K2UI4Br2 (C2/m)
functional: r²SCAN+U
electron mass (at 10° from a): 11 m_e
electron mass (along b): 28 m_e

tetragonal NaGdO$_{2}$ (#141)
functional: r²SCAN
electron mass (in the ab plane): 0.50 m_e
electron mass (along c): 0.37 m_e

monoclinic Ac$_{2}$NpN$_{2}$Te$_{2}$ (#12)
functional: r²SCAN+rVV10
electron mass (along b): 0.097 m_e
electron mass (at 4° from c): 0.59 m_e
electron mass (at 4° from the normal to the bc plane): 1.9 m_e

monoclinic PmPaSe$_{4}$ (#12)
functional: r²SCAN+rVV10
electron mass (along b): 2.6 m_e
electron mass (along c): 4.3 m_e